First-principles data

| Crystal | Symmetry | Theory | Valence-band separation Ev1 − Ev2 [eV] |
|---|---|---|---|
| orthorhombic AgBi2SbS5 | Cmc21 | r²SCAN+rVV10 | 0.10 |